When monoclinic Bi5Ge2O12 (space group C2/m, No. 12) is calculated with r2SCAN, the calculated density is 8.68 g/cm3, the formation energy ΔEcp relative to the most competing phases is 87 meV/atom, the E_coh per atom is 4.19 eV atom⁻¹ and the DOS at the Fermi level is 0.12 per eV per atom.
We ran r2SCAN on orthorhombic Cs2LiPO4 (space group Cmc21, No. 36) and found that its calculated density is 4.31 g/cm3, its formation energy ΔEcp relative to the most competing phases is -20 meV/atom and its E_coh per atom is 4.66 eV atom⁻¹.
When orthorhombic BaSc35As25S10 (space group Pmmm, No. 47) is calculated with r2SCAN, the calculated density is 4.50 g/cm3, the formation energy ΔEcp relative to the most competing phases is 32 meV/atom, the E_coh per atom is 5.17 eV atom⁻¹ and the DOS at the Fermi level is 0.26 per eV per atom.
When monoclinic UW9O30 (space group P2/c, No. 13) is calculated with HSE06, the calculated density is 7.04 g/cm3 and the formation energy ΔEcp relative to the most competing phases is 38 meV/atom.
When rock-salt ZrN (space group Fm-3m) is calculated with r2SCAN, the calculated density is 7.25 g/cm3, the E_coh per atom is 7.18 eV atom⁻¹ and the DOS at the Fermi level is 0.32 per eV per atom. Measurements on it find a density of 7.29 g/cm³ and a cohesive energy of 7.51 eV per atom (cubic, atomization energy from thermochemical data at 298 K).
When RhCu3H (space group P3m1) is calculated with r2SCAN, the calculated density is 9.48 g/cm3, the formation energy ΔEcp relative to the most competing phases is 30 meV/atom, the E_coh per atom is 3.88 eV atom⁻¹ and the DOS at the Fermi level is 0.35 per eV per atom.
We ran r2SCAN on LuRhO3 (space group Pnma) and found that its calculated density is 9.79 g/cm3, its formation energy ΔEcp relative to the most competing phases is -32 meV/atom and its E_coh per atom is 6.07 eV atom⁻¹.
We ran r2SCAN on rhombohedral NiSi4B28As30 (space group R3m, No. 160) and found that its calculated density is 5.08 g/cm3 and its E_coh per atom is 4.56 eV atom⁻¹.
We ran r2SCAN on monoclinic Zr2TeO6 (space group P21/c, No. 14) and found that its calculated density is 5.90 g/cm3, its formation energy ΔEcp relative to the most competing phases is 27 meV/atom and its E_coh per atom is 6.24 eV atom⁻¹.
When tetragonal BiSc2O2 (space group I4/mmm, No. 139) is calculated with r2SCAN, the calculated density is 6.41 g/cm3, the formation energy ΔEcp relative to the most competing phases is 22 meV/atom and the DOS at the Fermi level is 0.11 per eV per atom.
When cubic Ca3Ga2V3O12 (space group Ia-3d, No. 230) is calculated with r2SCAN, the calculated density is 4.25 g/cm3, the formation energy ΔEcp relative to the most competing phases is 27 meV/atom and the E_coh per atom is 5.76 eV atom⁻¹.
We ran r2SCAN+U+rVV10 on orthorhombic BaNi3Co2O10 (space group Cmcm, No. 63) (no spin) and found that its calculated density is 4.73 g/cm3.
When orthorhombic K2NiTe2 (space group Immm, No. 71) is calculated with r2SCAN+rVV10, the calculated density is 4.27 g/cm3, the formation energy ΔEcp relative to the most competing phases is 36 meV/atom and the E_coh per atom is 3.14 eV atom⁻¹.
We ran r2SCAN on rhombohedral InZr2N3 (space group R-3m, No. 166) and found that its calculated density is 6.46 g/cm3, its formation energy ΔEcp relative to the most competing phases is 55 meV/atom, its E_coh per atom is 6.05 eV atom⁻¹ and its DOS at the Fermi level is 0.05 per eV per atom.
When trigonal Na2Li7As3 (space group P-3m1, No. 164) is calculated with optB86b-vdW, the calculated density is 2.82 g/cm3 and the formation energy ΔEcp relative to the most competing phases is 20 meV/atom.
When trigonal CuZr16CN14 (space group P3m1, No. 156) (no spin) is calculated with r2SCAN, the calculated density is 7.20 g/cm3, the E_coh per atom is 7.00 eV atom⁻¹ and the DOS at the Fermi level is 0.263 per eV per atom.
We ran r2SCAN on orthorhombic Ni3IrPt6B (space group Cmcm, No. 63) and found that its calculated density is 17.36 g/cm3, its formation energy ΔEcp relative to the most competing phases is 117 meV/atom, its E_coh per atom is 5.63 eV atom⁻¹ and its DOS at the Fermi level is 0.80 per eV per atom.
When hexagonal NbWSi (space group P-62m, No. 189) is calculated with r2SCAN, the calculated density is 10.97 g/cm3, the formation energy ΔEcp relative to the most competing phases is -6 meV/atom, the E_coh per atom is 6.83 eV atom⁻¹ and the DOS at the Fermi level is 0.31 per eV per atom.
When Pr2Ni2Br (space group P63/mmc) is calculated with r2SCAN+rVV10, the calculated density is 6.82 g/cm3, the formation energy ΔEcp relative to the most competing phases is -57 meV/atom and the DOS at the Fermi level is 0.85 per eV per atom.
When Heusler Ru2TiSn (space group Fm-3m, No. 225) is calculated with r2SCAN, the calculated density is 10.02 g/cm3, the formation energy ΔEcp relative to the most competing phases is -137 meV/atom and the E_coh per atom is 5.78 eV atom⁻¹.
When hexagonal Hf12TlPbGe4C6 (space group P-6, No. 174) is calculated with r2SCAN, the calculated density is 12.22 g/cm3, the formation energy ΔEcp relative to the most competing phases is 55 meV/atom, the E_coh per atom is 6.76 eV atom⁻¹ and the DOS at the Fermi level is 0.29 per eV per atom.
When monoclinic LiCd2AlSiP4 (space group C2, No. 5) is calculated with r2SCAN, the calculated density is 3.75 g/cm3, the formation energy ΔEcp relative to the most competing phases is 52 meV/atom and the E_coh per atom is 3.27 eV atom⁻¹.
We ran PBEsol on tetragonal Sr2ThIr8PbGe6Si2 (space group P4/mmm, No. 123) and found that its calculated density is 12.16 g/cm3, its formation energy ΔEcp relative to the most competing phases is 66 meV/atom and its DOS at the Fermi level is 0.36 per eV per atom.
We ran r2SCAN on trigonal V2Pt2C (space group P-3m1, No. 164) (no spin) and found that its calculated density is 13.46 g/cm3, its E_coh per atom is 6.23 eV atom⁻¹ and its DOS at the Fermi level is 0.775 per eV per atom.
When triclinic TaW2MoTcO15 (space group P-1, No. 2) is calculated with r2SCAN, the calculated density is 5.80 g/cm3, the formation energy ΔEcp relative to the most competing phases is 21 meV/atom and the E_coh per atom is 6.09 eV atom⁻¹.
We ran rev-vdW-DF2 on rhombohedral ordered W1.5Mo1.5Te4 (space group R-3, No. 148) and found that its calculated density is 8.63 g/cm3, its formation energy ΔEcp relative to the most competing phases is 57 meV/atom and its DOS at the Fermi level is 0.43 per eV per atom.
We ran r2SCAN+rVV10 on rhombohedral ordered Ba0.5Ca0.5Te (space group R-3m, No. 166) and found that its calculated density is 4.82 g/cm3, its formation energy ΔEcp relative to the most competing phases is 25 meV/atom and its E_coh per atom is 4.36 eV atom⁻¹.
When rhombohedral Ti2CN (space group R-3m, No. 166) is calculated with r2SCAN, the calculated density is 5.16 g/cm3, the formation energy ΔEcp relative to the most competing phases is 8 meV/atom, the E_coh per atom is 6.93 eV atom⁻¹ and the DOS at the Fermi level is 0.33 per eV per atom.
When rhombohedral TlGa3F12 (space group R-3m, No. 166) is calculated with r2SCAN, the calculated density is 3.77 g/cm3, the formation energy ΔEcp relative to the most competing phases is 30 meV/atom and the E_coh per atom is 3.97 eV atom⁻¹.
We ran r2SCAN on tetragonal CaO2 (space group P42/mnm, No. 136) and found that its calculated density is 3.09 g/cm3, its formation energy ΔEcp relative to the most competing phases is 143 meV/atom and its E_coh per atom is 4.61 eV atom⁻¹. Experimentally, CaO2 (I4/mmm) has a density of 3.23 g/cm³.
When orthorhombic Ac9Sb4As2N3 (space group Pnma, No. 62) is calculated with r2SCAN+rVV10, the calculated density is 7.73 g/cm3, the formation energy ΔEcp relative to the most competing phases is 57 meV/atom and the E_coh per atom is 5.18 eV atom⁻¹.
We ran r2SCAN+rVV10 on cubic CsInHfBr6 (space group F-43m, No. 216) and found that its calculated density is 5.08 g/cm3, its formation energy ΔEcp relative to the most competing phases is 12 meV/atom and its E_coh per atom is 3.68 eV atom⁻¹.